formula	symmetry	functional	remark	result
monoclinic LaNa₃Se₆Y₂	No. 12	r²SCAN+rVV10	-	elastic constant (C44) 24.5 GPa; elastic constant (C55) 24.6 GPa; elastic constant (C66) 33.6 GPa; elastic constant (C15) -5.5 GPa; elastic constant (C25) 5.3 GPa; elastic constant (C35) -0.1 GPa
tetragonal Ir₃NiSi₄Zr₂	No. 115	r²SCAN	-	elastic constant (C11) 259 GPa; elastic constant (C12) 156 GPa; elastic constant (C13) 197 GPa; elastic constant (C33) 285 GPa; elastic constant (C44) 74.0 GPa; elastic constant (C66) 96.1 GPa
triclinic AgBaO₈S₂	No. 2	r²SCAN	-	elastic constant (C24) 0.4 GPa; elastic constant (C25) -3.9 GPa; elastic constant (C26) 0.4 GPa; elastic constant (C34) -13.3 GPa; elastic constant (C35) -0.4 GPa; elastic constant (C36) 1.3 GPa
triclinic AuCuZn₆	No. 2	r²SCAN	-	elastic constant (C45) 6.4 GPa; elastic constant (C46) 5.8 GPa; elastic constant (C56) 4.2 GPa
tetragonal GeIn₂La	No. 123	r²SCAN	-	elastic constant (C11) 102 GPa; elastic constant (C12) 47.5 GPa; elastic constant (C13) 38.6 GPa; elastic constant (C33) 91.5 GPa; elastic constant (C44) 35.1 GPa; elastic constant (C66) 35.7 GPa
MnRu5Al4	P4/mmm	r²SCAN	-	elastic constant (C11) 350 GPa; elastic constant (C12) 153 GPa; elastic constant (C13) 152 GPa; elastic constant (C33) 350 GPa; elastic constant (C44) 142 GPa; elastic constant (C66) 144 GPa
orthorhombic GeMnNi	No. 62	r²SCAN	-	elastic constant (C11) 168 GPa; elastic constant (C12) 96.1 GPa; elastic constant (C13) 86.3 GPa; elastic constant (C22) 146 GPa; elastic constant (C23) 84.6 GPa; elastic constant (C33) 242 GPa
triclinic C₁₆H₁₂CoN₈	No. 2	r²SCAN+rVV10	-	elastic constant (C11) 28.1 GPa; elastic constant (C12) 29.2 GPa; elastic constant (C13) 18.7 GPa; elastic constant (C22) 54.9 GPa; elastic constant (C23) 24.3 GPa; elastic constant (C33) 24.9 GPa
trigonal Ba₃Ca₄Mg₃O₂₄Si₆Sr₂	No. 143	r²SCAN	-	elastic constant (C15) 4.5 GPa
LaPdPtAl	R3m	r²SCAN	-	elastic constant (C11) 165 GPa; elastic constant (C12) 80.6 GPa; elastic constant (C13) 75.3 GPa; elastic constant (C33) 121 GPa; elastic constant (C44) 25.1 GPa; elastic constant (C14) -4.8 GPa
tetragonal In₅SnSr₂	No. 107	r²SCAN	-	elastic constant (C11) 79.1 GPa; elastic constant (C12) 15.6 GPa; elastic constant (C13) 21.1 GPa; elastic constant (C33) 34.8 GPa; elastic constant (C44) 18.5 GPa; elastic constant (C66) 28.0 GPa
triclinic C₉H₄Cl₃IO	No. 2	r²SCAN+rVV10	-	elastic constant (C24) -2.2 GPa; elastic constant (C25) -3.0 GPa; elastic constant (C26) 3.7 GPa; elastic constant (C34) 0.5 GPa; elastic constant (C35) 2.1 GPa; elastic constant (C36) 1.4 GPa
monoclinic calcium phosphide (Ca₃P₂)	No. 12	r²SCAN+rVV10	-	elastic constant (C44) 21.1 GPa; elastic constant (C55) 22.7 GPa; elastic constant (C66) 35.2 GPa; elastic constant (C15) 10.0 GPa; elastic constant (C25) 3.6 GPa; elastic constant (C35) -1.5 GPa
Y2PtS	Cmcm	r²SCAN	-	elastic constant (C11) 153 GPa; elastic constant (C12) 43.7 GPa; elastic constant (C13) 95.1 GPa; elastic constant (C22) 182 GPa; elastic constant (C23) 65.7 GPa; elastic constant (C33) 147 GPa
monoclinic As₂CuF₁₂O₄Se₂	No. 5	r²SCAN	-	elastic constant (C46) 1.2 GPa
rhombohedral CrNi₂O₂₄P₆Ti₃	No. 146	r²SCAN+U	-	elastic constant (C15) 0.5 GPa
BaCuSe2	P4/nmm	r²SCAN+rVV10	-	elastic constant (C11) 78.8 GPa; elastic constant (C12) 57.2 GPa; elastic constant (C13) 28.4 GPa; elastic constant (C33) 91.9 GPa; elastic constant (C44) 17.7 GPa; elastic constant (C66) 31.6 GPa
monoclinic HgPSbSn₃	No. 11	r²SCAN+rVV10	-	elastic constant (C11) 58.3 GPa; elastic constant (C12) 24.5 GPa; elastic constant (C13) 29.4 GPa; elastic constant (C22) 69.6 GPa; elastic constant (C23) 19.9 GPa; elastic constant (C33) 64.8 GPa
tetragonal AlCoGe	No. 129	r²SCAN	-	elastic constant (C11) 232 GPa; elastic constant (C12) 54.3 GPa; elastic constant (C13) 82.1 GPa; elastic constant (C33) 318 GPa; elastic constant (C44) 72.1 GPa; elastic constant (C66) 73.9 GPa
CrTiO4(SO4)	P1	r²SCAN	-	elastic constant (C44) 28.2 GPa; elastic constant (C55) 26.5 GPa; elastic constant (C66) 20.8 GPa; elastic constant (C14) -6.9 GPa; elastic constant (C15) 0.6 GPa; elastic constant (C16) 1.7 GPa
hexagonal AuLaSn	No. 186	r²SCAN	-	elastic constant (C11) 146 GPa; elastic constant (C12) 69.3 GPa; elastic constant (C13) 55.4 GPa; elastic constant (C33) 69.9 GPa; elastic constant (C44) 47.7 GPa
tetragonal AlFeGe	No. 131	r²SCAN	-	elastic constant (C11) 236 GPa; elastic constant (C12) 3.1 GPa; elastic constant (C13) 53.3 GPa; elastic constant (C33) 257 GPa; elastic constant (C44) 75.2 GPa; elastic constant (C66) 36.5 GPa
monoclinic C₈H₁₀Cu₂F₄N₄O₂	No. 14	r²SCAN+rVV10	-	elastic constant (C11) 49.4 GPa; elastic constant (C12) 26.2 GPa; elastic constant (C13) 19.3 GPa; elastic constant (C22) 48.6 GPa; elastic constant (C23) 24.9 GPa; elastic constant (C33) 40.0 GPa
triclinic As₂Ba₃O₆	No. 2	r²SCAN	-	elastic constant (C45) -0.9 GPa; elastic constant (C46) -0.1 GPa; elastic constant (C56) -1.9 GPa
monoclinic InZnZr₃	No. 11	r²SCAN	-	elastic constant (C46) 21.1 GPa
Fe3IrP2	Pmc21	r²SCAN	-	elastic constant (C11) 349 GPa; elastic constant (C12) 125 GPa; elastic constant (C13) 159 GPa; elastic constant (C22) 405 GPa; elastic constant (C23) 183 GPa; elastic constant (C33) 319 GPa
trigonal O₈SrTiV₂	No. 164	r²SCAN	-	elastic constant (C11) 161 GPa; elastic constant (C12) 83.4 GPa; elastic constant (C13) 42.8 GPa; elastic constant (C33) 113 GPa; elastic constant (C44) 29.5 GPa; elastic constant (C14) 11.5 GPa
orthorhombic Ca₂Na₃O₆Ta	No. 70	r²SCAN	-	elastic constant (C44) 66.4 GPa; elastic constant (C55) 49.2 GPa; elastic constant (C66) 72.6 GPa
monoclinic AmCl₂S₂	No. 12	r²SCAN+rVV10	-	elastic constant (C11) 30.7 GPa; elastic constant (C12) 19.5 GPa; elastic constant (C13) 4.7 GPa; elastic constant (C22) 38.4 GPa; elastic constant (C23) 12.9 GPa; elastic constant (C33) 23.9 GPa
monoclinic GeO₅RuSr	No. 15	r²SCAN	-	elastic constant (C46) 23.1 GPa
monoclinic AgAlO₈Se₂	No. 12	r²SCAN	-	elastic constant (C44) 27.3 GPa; elastic constant (C55) 19.2 GPa; elastic constant (C66) 44.5 GPa; elastic constant (C15) 16.5 GPa; elastic constant (C25) 14.3 GPa; elastic constant (C35) 18.3 GPa
tetragonal BiNbPd	No. 139	r²SCAN	elastically unstable	elastic constant (C11) 123 GPa; elastic constant (C12) 129 GPa; elastic constant (C13) 74.3 GPa; elastic constant (C33) 170 GPa; elastic constant (C44) 34.6 GPa; elastic constant (C66) 50.8 GPa